Calculated properties

r2SCAN+rVV10 gives antipolar orthorhombic (Pbca) ZrO2 with Sr on 6.25% of the cation sites and compensating vacancies on 3.12% of the O sites (stress-free, one quasi-random Zr30Sr2O62 cell) an effective coordination number of Sr of 7.3, a mean bond length of Sr of 2.529 Å, an effective coordination number of Zr of 6.6, a mean bond length of Zr of 2.139 Å, an effective coordination number of O of 3.3 and a mean bond length of O of 2.142 Å.
r2SCAN on r2SCAN+rVV10 geometries predicts that a Ru atom (bonded to 6 C, and to Al of the surface) of intact adsorbed (benzene)(1,3-cyclohexadiene)ruthenium on pristine RuAl (110) facet (adsorbed at a surface density of 1.00 × 10¹⁴ per cm²) (remark: partly dissociated, with a bond stretched by over 18%; at best metastable, as a reacted form is lower) has a Bader charge of Ru (ground state) of 0.06 e, a Bader charge of Ru (with the core hole, counting its charge) of -0.18 e and an adsorbate's gain of Bader electrons with the core hole (which overstates the charge transfer) of 0.93.
HSE06-D3(BJ)//r2SCAN+rVV10 gives the reaction N-H* + SiMe3(NMe2) → N-SiMe3* + HNMe2 (SiMe3(NMe2) = (dimethylamino)trimethylsilane) on a-Si3N4 with 4.3 NH2/nm² and 4.3 NH/nm² (cell footprint 1.16 nm²) (remark: r2SCAN+rVV10 missed its lab check on barriers; its edge-sharing tetrahedra may be unusually reactive; one patch of a glass that a learned potential made; the slab has a lower form) an activation barrier (from the adsorbed state) of 1.37 eV and a transition-state energy (relative to the separated reactants) of 0.61 eV.
ωB97M-V/SMD//B3LYP-D4 with no outer waters predicts that [NbO(H3SiO4)(OH)2(H2O)2] in water (distorted octahedral, singlet, ligand bound by 1 O, protonated at O ×3; ligand, in any protonation state: silicate) has a Wiberg bond order from Nb to the ligand's O of 0.64, a Wiberg bond order from Nb to oxo of 1.83, a lowest Wiberg bond order from Nb to hydroxide of 0.78, a highest Wiberg bond order from Nb to hydroxide of 0.85, a lowest Wiberg bond order from Nb to water of 0.17 and a highest Wiberg bond order from Nb to water of 0.27.
r2SCAN+rVV10 predicts that a loss peak (mostly the Si-H stretch of SiH bonded to three Si) in the infrared difference spectrum (after less before, reacting groups only, field normal to the surface, 20 cm-1 line width) of the step H* + Cl* → HCl(g) (at neighbouring atoms of two dimers in one row (Si-H and Ge-Cl)) on (2×1)-reconstructed Si(001) with all other surface sites left bare (cell covering 2.4 square nanometres) (remark: not checked against measurements; this method's intensities are noisy on Si and Ge, and weak ones by twofold or more; the product may have lower forms) has an infrared intensity lost (per cell, as that of one line of the same height) of 8.1 km/mol.
HSE06 + transition-state theory with r2SCAN prefactors gives amorphous indium gallium zinc oxide (In:Ga:Zn = 2:2:1 in atomic ratio) with interstitial hydrogen (S8 (168-atom structural model)) (remark: a learned potential made the glass; the activation energy is too high, to judge by measurements) an activation energy of the defect's diffusivity (charge +1, 100 to 400 °C) of 1.30 eV and a log10 of the diffusivity's Arrhenius prefactor in cm²/s (charge +1, 100 to 400 °C) of -0.8.
DFT (r2SCAN) gives an In atom (with a share of the trapped electrons; neighbours O at 2.08, 2.11, 2.14 and 2.15 Å; nearest metal In at 2.96 Å; 1.88 Å from the defect) at an O vacancy (charge 0; the missing O was bonded to 3 In; nearest metals In at 1.7 Å, In at 1.9 Å, In at 2.0 Å, Zn at 3.1 Å and Zn at 3.4 Å) in low-density amorphous structure of InGaZnO4 at 4.75 grams per cubic centimetre (remark: not checked against measurements; a learned potential made the glass; with the core hole its sign may differ) an initial-state In 1s binding-energy shift (relative to its element's mean in the defect-free film) of -0.01 eV and an initial-state In 1s binding-energy shift (relative to the same atom without the defect) of 0.55 eV.
rev-vdW-DF2 predicts that the bond-breaking step that turns adsorbed HCO into adsorbed CH plus oxygen adatom on Al/Rh-terminated RhAl(110) has a C-O distance in the transition state (breaking bond) of 1.81 Å, a magnitude of the transition state's imaginary frequency (rigid slab) of 456 cm-1, a net Bader charge on the adsorbate in the transition state of -1.42 e and a zero-point correction to the forward barrier of -0.07 eV.